When orthorhombic Au2Ag3NiIn2 (space group Amm2, #38) is calculated with MACE-MPA-0 (machine-learned potential), the min. optical phonon freq. at Γ (imag. as negative) is 36.14 cm-1.

When tetragonal CrFe5Ga2 (space group I4/mmm, #139) is calculated with PET-OMat-S (machine-learned potential), the min. optical phonon freq. at Γ (imag. as negative) is 160.1 cm-1.

When MoCr3Al2C2 (space group P3m1) is calculated with PET-OMat-S (machine-learned potential), the min. optical phonon freq. at Γ (imag. as negative) is 85.53 cm-1.

We ran SevenNet-l3i5 (machine-learned potential) on tetragonal La3Si2C2 (space group I4/mmm, #139) and found that its min. optical phonon freq. at Γ (imag. as negative) is 56.39 cm-1.

When Fe2Ag3Ge (space group P63/mmc) is calculated with SevenNet-l3i5 (machine-learned potential), the min. optical phonon freq. at Γ (imag. as negative) is -73.06 cm-1.

When tetragonal Ge5SSe4 (space group I4/m, #87) is calculated with PET-OMat-S (machine-learned potential), the min. optical phonon freq. at Γ (imag. as negative) is -124.5 cm-1.

We ran HSE06+D3(BJ) on monoclinic C18H8N4O2 (space group C2/m, #12) and found that its min. optical phonon freq. at Γ (imag. as negative) is 46.87 cm-1.

We ran PET-OMat-S (machine-learned potential) on Ti3Co2Cu2Al (space group Pmm2) and found that its min. optical phonon freq. at Γ (imag. as negative) is 28.37 cm-1.

When cubic PtTi7 (space group Fm-3m, #225) is calculated with PET-OMAD-S (machine-learned potential), the min. optical phonon freq. at Γ (imag. as negative) is -25.18 cm-1.

When Ru2FeAl (space group Fm-3m) is calculated with r²SCAN (remark: not the ground state), the min. optical phonon freq. at Γ (imag. as negative) is 207.7 cm-1.

We ran GGA-PBEsol on trigonal Pb6IrO (space group P-31m, #162) and found that its min. optical phonon freq. at Γ (imag. as negative) is -108.8 cm-1.

We ran GGA-PBEsol on a two-dimensional structure of SnSe and found that its min. optical phonon freq. at Γ (imag. as negative) is 30.61 cm-1.